Simulation summary

At the r2SCAN-D4//ωB97X-D3(BJ) level, ReO2(NH2)(g) dissociating to ReO2(g) and NH2(g) (remark: not checked against measurements) shows a bond dissociation energy at 0 K of 4.58 eV.
At the CCSD(T)//ωB97X-D3(BJ) level, the gas-phase dissociation Al(iPr)Cl → AlCl + iPr (remark: not checked against measurements) shows a bond dissociation energy at 0 K of 1.04 eV.